At the r2SCAN+rVV10 level, Ta4MoOSe9 in R3m, rhombohedral shows an absolute value of the spin moment μ_S at the Ta site (SOC included) of 0.26 μB and a total spin moment M_spin with spin–orbit coupling (SOC) of 1.09 μB per formula unit. At the r2SCAN+rVV10 level, AuRuF6 in C2/m shows an absolute value of the spin moment μ_S at the Ru site (SOC included) of 1.51 μB. At the DFT (r2SCAN) level, MnAgAu2 in Fm-3m, cubic shows an absolute value of the spin moment μ_S at the Mn site (SOC included) of 4.30 μB. According to r2SCAN+rVV10, K2MnTe2 in Ibam has an absolute value of the spin moment μ_S at the Mn site (SOC included) of 4.28 μB. According to r2SCAN+U, RaY2Mn2O7 in I4/mmm, tetragonal has an absolute value of the spin moment μ_S at the Mn site (SOC included) of 3.48 μB and a total spin moment M_spin with spin–orbit coupling (SOC) of 8.00 μB per formula unit. According to DFT (r2SCAN), ScZrCoIr in F-43m, cubic has an absolute value of the spin moment μ_S at the Zr site (SOC included) of 0.15 μB, an absolute value of the spin moment μ_S at the Co site (SOC included) of 1.55 μB, an absolute value of the spin moment μ_S at the Ir site (SOC included) of 0.18 μB and a total spin moment M_spin with spin–orbit coupling (SOC) of 1.07 μB per formula unit. At the r2SCAN+rVV10 level, RbNaNpCl5 in C2/c, monoclinic shows an absolute value of the spin moment μ_S at the Np site (SOC included) of 3.55 μB and a total spin moment M_spin with spin–orbit coupling (SOC) of 3.88 μB per formula unit. At the DFT (r2SCAN) level, BiGa2IrO8 in Cmmm, orthorhombic shows an absolute value of the spin moment μ_S at the Ir site (SOC included) of 0.71 μB. At the DFT (r2SCAN) level, ZrFePt6 in P4/mmm shows an absolute value of the spin moment μ_S at the Fe site (SOC included) of 3.64 μB. At the r2SCAN+U+rVV10 level, KSnVCl6 in P312, trigonal shows an absolute value of the spin moment μ_S at the V site (SOC included) of 1.80 μB and a total spin moment M_spin with spin–orbit coupling (SOC) of 2.00 μB per formula unit. At the r2SCAN+rVV10 level, Tl2AgUS4 in P2/m, monoclinic shows an absolute value of the spin moment μ_S at the U site (SOC included) of 1.09 μB and a total spin moment M_spin with spin–orbit coupling (SOC) of 0.92 μB per formula unit. According to DFT (r2SCAN), Ta2NbMn9 in P1 has an absolute value of the spin moment μ_S at the Nb site (SOC included) of 0.43 μB and a total spin moment M_spin with spin–orbit coupling (SOC) of 4.23 μB per formula unit. At the r2SCAN+U level, CoPa4O10 in I4/m, tetragonal shows an absolute value of the spin moment μ_S at the Co site (SOC included) of 2.68 μB, an absolute value of the spin moment μ_S at the Pa site (SOC included) of 0.26 μB and a total spin moment M_spin with spin–orbit coupling (SOC) of 1.51 μB per formula unit. At the DFT (r2SCAN) level, MnNi5Sb in P4/mmm, tetragonal shows an absolute value of the spin moment μ_S at the Mn site (SOC included) of 3.59 μB and a total spin moment M_spin with spin–orbit coupling (SOC) of 5.55 μB per formula unit. At the DFT (r2SCAN) level, Ti2RhPt in P4/mmm, tetragonal shows an absolute value of the spin moment μ_S at the Ti site (SOC included) of 0.46 μB. At the DFT (r2SCAN) level, Nb4VW3 in Pmmn, orthorhombic shows an absolute value of the spin moment μ_S at the V site (SOC included) of 0.62 μB.